LDA run on a 4-layer stack of WS2 in AbA BcB CbC BaB stacking, sites lettered from the bottom, anions in capitals (remark: not checked against measurements) finished: spacing between the facing atomic planes of layers 1 and 2 (from the bottom) = 2.937 Å, spacing between the facing atomic planes of layers 2 and 3 (from the bottom) = 2.946 Å, spacing between the facing atomic planes of layers 3 and 4 (from the bottom) = 2.939 Å
optB86b-vdW run on stack of MoSe2, WSe2 and WSe2 (bottom to top) in AbA CaC BcB stacking, stacking written from the bottom layer up, anion sites capitalized, lattice mismatch fully accommodated by strain (remark: not checked against measurements) finished: spacing between the facing atomic planes of layers 1 and 2 (from the bottom) = 3.178 Å, spacing between the facing atomic planes of layers 2 and 3 (from the bottom) = 3.198 Å
rev-vdW-DF2 run on 3-layer WSe2 with mixed 3R/2H stacking (AbA BcB CbC), stacking listed bottom to top, anions in uppercase (remark: not checked against measurements) finished: spacing between the facing atomic planes of layers 1 and 2 (from the bottom) = 3.184 Å, spacing between the facing atomic planes of layers 2 and 3 (from the bottom) = 3.175 Å
r²SCAN+rVV10 run on 3-layer stack of BN in Ab Bc Ab stacking, stacking listed bottom to top, anions in uppercase finished: spacing between the facing atomic planes of layers 1 and 2 (from the bottom) = 3.280 Å, spacing between the facing atomic planes of layers 2 and 3 (from the bottom) = 3.280 Å
r²SCAN+rVV10 run on 5-layer stack of MoS2 in AbA BcB AbA BcB CbC stacking, stacking listed bottom to top, anions in uppercase finished: spacing between the facing atomic planes of layers 1 and 2 (from the bottom) = 3.100 Å, spacing between the facing atomic planes of layers 2 and 3 (from the bottom) = 3.092 Å, spacing between the facing atomic planes of layers 3 and 4 (from the bottom) = 3.092 Å, spacing between the facing atomic planes of layers 4 and 5 (from the bottom) = 3.118 Å
LDA run on a stack of WS2, MoS2 and WS2 (bottom to top) in AbA BcB CaC stacking, sites lettered from the bottom, anions in capitals, strained to a common lattice (remark: not checked against measurements) finished: spacing between the facing atomic planes of layers 1 and 2 (from the bottom) = 2.910 Å, spacing between the facing atomic planes of layers 2 and 3 (from the bottom) = 2.919 Å
LDA run on a 4-layer stack of H-MoTe2 in AbA CaC AbA BcB stacking, sites lettered from the bottom, anions in capitals (remark: not checked against measurements) finished: spacing between the facing atomic planes of layers 1 and 2 (from the bottom) = 3.336 Å, spacing between the facing atomic planes of layers 2 and 3 (from the bottom) = 3.343 Å, spacing between the facing atomic planes of layers 3 and 4 (from the bottom) = 3.333 Å
r²SCAN+rVV10 run on 5-layer stack of GaS in AbbA BccB CaaC AbbA BccB stacking, stacking listed bottom to top, anions in uppercase finished: spacing between the facing atomic planes of layers 1 and 2 (from the bottom) = 3.187 Å, spacing between the facing atomic planes of layers 2 and 3 (from the bottom) = 3.180 Å, spacing between the facing atomic planes of layers 3 and 4 (from the bottom) = 3.180 Å, spacing between the facing atomic planes of layers 4 and 5 (from the bottom) = 3.188 Å